Formula & Symmetry & System & Theory & Remark & Bulk modulus [GPa] & measured \\
\hline
yttrium iron platinum silicide Y2FePt3Si4 & P-4m2 & - & HSE06 & - & 169 & - \\
intermetallic Hf4Ni3Au & Pm & - & SevenNet-l3i5 (machine-learned potential) & - & 139 & - \\
La4Ge2SSe & Cmmm & - & HSE06 & - & 67 & - \\
intermetallic FeRhPtNi & Pmmm & - & SevenNet-0 (machine-learned potential) & - & 158 & - \\
CoNiRhSe4 & Cm & - & PET-OMat-S (machine-learned potential) & - & 85 & - \\
niobium(IV) oxide & Fm-3m & - & PBEsol & - & 286 & NbO2 (I41/a): bulk modulus = 235 GPa \\
MgMn2SiO6 & R3 & - & MACE-MPA-0 (machine-learned potential) & not the ground state & 161 & - \\
intermetallic Co2NiPt3 & P3m1 & - & EAM (force field) & - & 223 & - \\
Cs2Rb2KCuAs2 & R-3m & - & MACE-MPA-0 (machine-learned potential) & - & 13 & - \\
AgNi2IO6 & R3 & - & PET-OMat-S (machine-learned potential) & not the ground state & 119 & - \\
La4InSbSe2 & P2/m & - & r²SCAN & - & 57 & - \\
magnesium yttrium nickel silicide MgY2Ni4Si3 & P-4m2 & - & PET-OMat-S (machine-learned potential) & - & 121 & - \\
intermetallic LaCdIn5 & P4/mmm & - & optB88-vdW & - & 42 & - \\
cesium gold oxide CsAuO & I4/mmm & - & r²SCAN & - & 27 & - \\
intermetallic CoPd4Ni2Cu & P4mm & - & PET-OMat-S (machine-learned potential) & - & 164 & - \\
hafnium indium sulfide HfInS2 & R-3m & - & PET-OMat-S (machine-learned potential) & - & 39 & - \\
lithium titanium vanadium oxide Li2Ti3VO8 & P4332 & - & r²SCAN & not the ground state & 132 & - \\
intermetallic CaCdGa3 & I-4m2 & - & PBEsol & - & 58 & - \\
intermetallic Mg5Ni6Al & Immm & - & r²SCAN & - & 105 & - \\
C10ZnMn2O10 & P-1 & - & rVV10 & - & 12 & - \\
intermetallic V4W & I4/m & - & PET-OMat-S (machine-learned potential) & - & 188 & - \\
tantalum chromium germanide TaCr6Ge6 & P6/mmm & - & PET-OMat-S (machine-learned potential) & - & 170 & - \\
intermetallic Y6CuAuAl4 & I4/mmm & - & PBEsol & - & 71 & - \\
In4B2N4AsP & Cm & - & PBEsol & - & 131 & - \\
intermetallic Ni3Pd & I4/mmm & - & PBEsol & - & 219 & - \\
Sn2TeS6 & P-31m & - & rev-vdW-DF2 & - & 32 & - \\
Ru3CuAl6 & P3m1 & - & MACE-MPA-0 (machine-learned potential) & - & 132 & - \\
MgZn5Se2Te4 & P3m1 & in the unit cell of MgCd5Se2Te4 & PET-OMat-S (machine-learned potential) & - & 17 & - \\
SrCa3Cu4 & P3m1 & - & PET-OMat-S (machine-learned potential) & - & 30 & - \\
strontium magnesium chloride Sr2MgCl6 & C2/m & - & PET-MAD-S 1.6+D3(BJ) (machine-learned potential) & - & 30 & - \\
niobium cobalt silicide Nb5CoSi2 & P-4m2 & - & PET-OMat-S (machine-learned potential) & - & 173 & - \\
CrCuPd6 & P4/mmm & - & MACE-MPA-0 (machine-learned potential) & not the ground state & 148 & - \\